{"compound": "Bi at the Σ13 (320)[001] symmetric tilt grain boundary in fcc Cu", "system": "A = 0.69 nm² per solute", "method": "RPBE", "remark": "only its sign in r2SCAN was checked against measurements", "Rice-Wang change in work of separation per solute atom, solute at its most stable site on either fracture surface (negative if embrittling) [eV]": -1.39}